Calculated properties

HSE03 gives an atomically thin sheet of MoTe4W (uniaxial strain ε_xx = +1.5%, x ∥ shortest lattice vector) an ionisation energy of 5.05 eV. GGA-PBEsol gives an atomically thin sheet of Br5ClGeZn (remark: doubtful) an ionisation energy of 6.96 eV. GGA-PBE gives a sheet of TiSnF8 (-1% biaxial strain in its plane) an ionisation energy of 10.71 eV. PBE+SOC gives a sheet of SbNbC2 (remark: doubtful) an ionisation energy of 5.79 eV.